Task: estimate the Boltzmann equation in PET-OMat, on a structure that the potential relaxed and DFT didn't result for HgNiO2 in R-3m (temperature: 300).
Answer: average κL at room temperature (MLIP, BTE) 18.85 W/(m K), largest principal value of the lattice thermal conductivity tensor at room temperature (machine learning interatomic potential, phonon BTE) 28.41 W/(m K), phonon thermal conductivity κph in the direction where it is lowest, from the Boltzmann equation with an ML potential at room temperature 14.07 W/(m K), anisotropy factor κ_lat(max)/κ_lat(min) at room temperature from the BTE with MLIP force constants 2.02, mean lattice contribution to the thermal conductivity at room temperature with all elements monoisotopic (Boltzmann equation, machine-learnt potential) 19.30 W/(m K) and mean relative phonon linewidth at room temperature (BTE, machine-learning potential) 1.61 %

Task: estimate the Boltzmann equation in PET-MAD, on a structure that the potential relaxed and DFT didn't result for HgBeSe2 in I-42d (temperature: 300).
Answer: average κL at room temperature (MLIP, BTE) 1.27 W/(m K), mean lattice contribution to the thermal conductivity at room temperature with all elements monoisotopic (Boltzmann equation, machine-learnt potential) 1.27 W/(m K), mean relative phonon linewidth at room temperature (BTE, machine-learning potential) 3.42 %, coherence fraction κC/κL at room temperature (MLIP, BTE) 9.82 %, four-phonon scattering fraction for heat-carrying phonons at room temperature (BTE, MLIP) 20.1 % and κ-weighted median phonon MFP (MLIP, BTE, 300 K) 32.0 nm

Q: What does Boltzmann equation in PET-OMat, on a structure that the potential relaxed and DFT didn't give for ZnV₂O₄ in Fd3̄m, No. 227 (temperature: 300)?
A: The average κL at room temperature (MLIP, BTE) is 17.29 W/(m K), the largest principal value of the lattice thermal conductivity tensor at room temperature (machine learning interatomic potential, phonon BTE) is 17.29 W/(m K), the phonon thermal conductivity κph in the direction where it is lowest, from the Boltzmann equation with an ML potential at room temperature is 17.29 W/(m K), the anisotropy factor κ_lat(max)/κ_lat(min) at room temperature from the BTE with MLIP force constants is 1.00, the mean lattice contribution to the thermal conductivity at room temperature with all elements monoisotopic (Boltzmann equation, machine-learnt potential) is 17.56 W/(m K) and the mean relative phonon linewidth at room temperature (BTE, machine-learning potential) is 1.40 %.

Task: estimate the Boltzmann equation in PET-MAD, on a structure that the potential relaxed and DFT didn't result for CuRhO₂ in P6₃/mmc, No. 194 (temperature: 300, grain: 50).
Answer: average κL at room temperature (MLIP, BTE) 57.50 W/(m K), largest principal value of the lattice thermal conductivity tensor at room temperature (machine learning interatomic potential, phonon BTE) 59.23 W/(m K), phonon thermal conductivity κph in the direction where it is lowest, from the Boltzmann equation with an ML potential at room temperature 54.04 W/(m K), anisotropy factor κ_lat(max)/κ_lat(min) at room temperature from the BTE with MLIP force constants 1.10, mean lattice contribution to the thermal conductivity at room temperature with all elements monoisotopic (Boltzmann equation, machine-learnt potential) 58.98 W/(m K) and mean relative phonon linewidth at room temperature (BTE, machine-learning potential) 1.37 %

Task: estimate the Boltzmann equation in PET-MAD, on a structure that the potential relaxed and DFT didn't result for BaCaMgWN4 in Pca21 (temperature: 300).
Answer: average κL at room temperature (MLIP, BTE) 1.78 W/(m K), mean lattice contribution to the thermal conductivity at room temperature with all elements monoisotopic (Boltzmann equation, machine-learnt potential) 1.78 W/(m K), mean relative phonon linewidth at room temperature (BTE, machine-learning potential) 2.56 %, coherence fraction κC/κL at room temperature (MLIP, BTE) 23.41 %, four-phonon scattering fraction for heat-carrying phonons at room temperature (BTE, MLIP) 7.7 % and κ-weighted median phonon MFP (MLIP, BTE, 300 K) 37.8 nm

Task: estimate the Boltzmann equation in PET-MAD, on a structure that the potential relaxed and DFT didn't result for Be3PdTe2Se2 in P42/mmc (temperature: 300).
Answer: average κL at room temperature (MLIP, BTE) 14.38 W/(m K), largest principal value of the lattice thermal conductivity tensor at room temperature (machine learning interatomic potential, phonon BTE) 19.04 W/(m K), phonon thermal conductivity κph in the direction where it is lowest, from the Boltzmann equation with an ML potential at room temperature 5.08 W/(m K), anisotropy factor κ_lat(max)/κ_lat(min) at room temperature from the BTE with MLIP force constants 3.75, mean lattice contribution to the thermal conductivity at room temperature with all elements monoisotopic (Boltzmann equation, machine-learnt potential) 16.47 W/(m K) and mean relative phonon linewidth at room temperature (BTE, machine-learning potential) 0.87 %

Q: What does Boltzmann equation in PET-MAD, on a structure that the potential relaxed and DFT didn't give for MgTe in P6₃/mmc, No. 194 (temperature: 300)?
A: The average κL at room temperature (MLIP, BTE) is 3.46 W/(m K), the largest principal value of the lattice thermal conductivity tensor at room temperature (machine learning interatomic potential, phonon BTE) is 4.24 W/(m K), the phonon thermal conductivity κph in the direction where it is lowest, from the Boltzmann equation with an ML potential at room temperature is 3.07 W/(m K), the anisotropy factor κ_lat(max)/κ_lat(min) at room temperature from the BTE with MLIP force constants is 1.38, the mean lattice contribution to the thermal conductivity at room temperature with all elements monoisotopic (Boltzmann equation, machine-learnt potential) is 3.52 W/(m K) and the mean relative phonon linewidth at room temperature (BTE, machine-learning potential) is 4.10 %.

Q: What does Boltzmann equation in PET-MAD, on a structure that the potential relaxed and DFT didn't give for AgInTeSe in I2₁2₁2₁, No. 24 (temperature: 300)?
A: The average κL at room temperature (MLIP, BTE) is 0.96 W/(m K), the largest principal value of the lattice thermal conductivity tensor at room temperature (machine learning interatomic potential, phonon BTE) is 1.01 W/(m K), the phonon thermal conductivity κph in the direction where it is lowest, from the Boltzmann equation with an ML potential at room temperature is 0.92 W/(m K), the anisotropy factor κ_lat(max)/κ_lat(min) at room temperature from the BTE with MLIP force constants is 1.10, the mean lattice contribution to the thermal conductivity at room temperature with all elements monoisotopic (Boltzmann equation, machine-learnt potential) is 0.96 W/(m K) and the mean relative phonon linewidth at room temperature (BTE, machine-learning potential) is 5.82 %.

Task: estimate the Boltzmann equation in PET-MAD, on a structure that the potential relaxed and DFT didn't result for CdZnSb4 in P212121 (temperature: 300).
Answer: average κL at room temperature (MLIP, BTE) 2.88 W/(m K), largest principal value of the lattice thermal conductivity tensor at room temperature (machine learning interatomic potential, phonon BTE) 3.11 W/(m K), phonon thermal conductivity κph in the direction where it is lowest, from the Boltzmann equation with an ML potential at room temperature 2.43 W/(m K), anisotropy factor κ_lat(max)/κ_lat(min) at room temperature from the BTE with MLIP force constants 1.28, mean lattice contribution to the thermal conductivity at room temperature with all elements monoisotopic (Boltzmann equation, machine-learnt potential) 2.89 W/(m K) and mean relative phonon linewidth at room temperature (BTE, machine-learning potential) 1.39 %

Task: estimate the Boltzmann equation in PET-MAD, on a structure that the potential relaxed and DFT didn't result for rutile SnO₂ (temperature: 300).
Answer: average κL at room temperature (MLIP, BTE) 44.68 W/(m K), largest principal value of the lattice thermal conductivity tensor at room temperature (machine learning interatomic potential, phonon BTE) 59.20 W/(m K), phonon thermal conductivity κph in the direction where it is lowest, from the Boltzmann equation with an ML potential at room temperature 37.42 W/(m K), anisotropy factor κ_lat(max)/κ_lat(min) at room temperature from the BTE with MLIP force constants 1.58, mean lattice contribution to the thermal conductivity at room temperature with all elements monoisotopic (Boltzmann equation, machine-learnt potential) 47.35 W/(m K) and mean relative phonon linewidth at room temperature (BTE, machine-learning potential) 0.67 %
When it is measured, the thermal conductivity is 0.302 W/(cm K) (ceramic, 310.5 K, 98 wt% SnO2, bulk density 6.56 g/cm3).

Task: estimate the Boltzmann equation in PET-OMat, on a structure that the potential relaxed and DFT didn't result for Mg₄NiO₅ in P3̄m1, No. 164 (temperature: 300).
Answer: average κL at room temperature (MLIP, BTE) 14.79 W/(m K), mean lattice contribution to the thermal conductivity at room temperature with all elements monoisotopic (Boltzmann equation, machine-learnt potential) 16.17 W/(m K), mean relative phonon linewidth at room temperature (BTE, machine-learning potential) 1.24 %, coherence fraction κC/κL at room temperature (MLIP, BTE) 6.94 %, four-phonon scattering fraction for heat-carrying phonons at room temperature (BTE, MLIP) 8.9 % and κ-weighted median phonon MFP (MLIP, BTE, 300 K) 12.6 nm

Task: estimate the Boltzmann equation in PET-MAD, on a structure that the potential relaxed and DFT didn't result for ScSe₂ in C2/m, No. 12 (temperature: 300).
Answer: average κL at room temperature (MLIP, BTE) 4.97 W/(m K), largest principal value of the lattice thermal conductivity tensor at room temperature (machine learning interatomic potential, phonon BTE) 6.81 W/(m K), phonon thermal conductivity κph in the direction where it is lowest, from the Boltzmann equation with an ML potential at room temperature 2.03 W/(m K), anisotropy factor κ_lat(max)/κ_lat(min) at room temperature from the BTE with MLIP force constants 3.36, mean lattice contribution to the thermal conductivity at room temperature with all elements monoisotopic (Boltzmann equation, machine-learnt potential) 5.06 W/(m K) and mean relative phonon linewidth at room temperature (BTE, machine-learning potential) 1.80 %

Q: What does Boltzmann equation in PET-MAD, on a structure that the potential relaxed and DFT didn't give for NaAg3Sr6Te14 in P63/mcm (temperature: 300)?
A: The average κL at room temperature (MLIP, BTE) is 0.38 W/(m K), the largest principal value of the lattice thermal conductivity tensor at room temperature (machine learning interatomic potential, phonon BTE) is 0.52 W/(m K), the phonon thermal conductivity κph in the direction where it is lowest, from the Boltzmann equation with an ML potential at room temperature is 0.31 W/(m K), the anisotropy factor κ_lat(max)/κ_lat(min) at room temperature from the BTE with MLIP force constants is 1.65, the mean lattice contribution to the thermal conductivity at room temperature with all elements monoisotopic (Boltzmann equation, machine-learnt potential) is 0.38 W/(m K) and the mean relative phonon linewidth at room temperature (BTE, machine-learning potential) is 6.97 %.

Task: estimate the Boltzmann equation in PET-MAD, on a structure that the potential relaxed and DFT didn't result for HgCdAs₂P₂ in P4₁, No. 76 (temperature: 300).
Answer: average κL at room temperature (MLIP, BTE) 0.86 W/(m K), mean lattice contribution to the thermal conductivity at room temperature with all elements monoisotopic (Boltzmann equation, machine-learnt potential) 0.86 W/(m K), mean relative phonon linewidth at room temperature (BTE, machine-learning potential) 2.42 %, coherence fraction κC/κL at room temperature (MLIP, BTE) 9.07 %, four-phonon scattering fraction for heat-carrying phonons at room temperature (BTE, MLIP) 11.0 % and κ-weighted median phonon MFP (MLIP, BTE, 300 K) 51.5 nm

Q: What does Boltzmann equation in PET-MAD, on a structure that the potential relaxed and DFT didn't give for Y₂W₃O₁₂ in P2₁/c, No. 14 (temperature: 300)?
A: The average κL at room temperature (MLIP, BTE) is 0.95 W/(m K), the largest principal value of the lattice thermal conductivity tensor at room temperature (machine learning interatomic potential, phonon BTE) is 1.03 W/(m K), the phonon thermal conductivity κph in the direction where it is lowest, from the Boltzmann equation with an ML potential at room temperature is 0.82 W/(m K), the anisotropy factor κ_lat(max)/κ_lat(min) at room temperature from the BTE with MLIP force constants is 1.26, the mean lattice contribution to the thermal conductivity at room temperature with all elements monoisotopic (Boltzmann equation, machine-learnt potential) is 0.95 W/(m K) and the mean relative phonon linewidth at room temperature (BTE, machine-learning potential) is 3.60 %.

Task: estimate the Boltzmann equation in PET-OMat, on a structure that the potential relaxed and DFT didn't result for MgNiO2 in P4/mmm (temperature: 300, grain: 20) (remark: without scattering by spins).
Answer: average κL at room temperature (MLIP, BTE) 32.98 W/(m K), largest principal value of the lattice thermal conductivity tensor at room temperature (machine learning interatomic potential, phonon BTE) 34.03 W/(m K), phonon thermal conductivity κph in the direction where it is lowest, from the Boltzmann equation with an ML potential at room temperature 30.88 W/(m K), anisotropy factor κ_lat(max)/κ_lat(min) at room temperature from the BTE with MLIP force constants 1.10, mean lattice contribution to the thermal conductivity at room temperature with all elements monoisotopic (Boltzmann equation, machine-learnt potential) 34.24 W/(m K) and phonon thermal conductivity along a at room temperature from the BTE with MLIP force constants 34.03 W/(m K)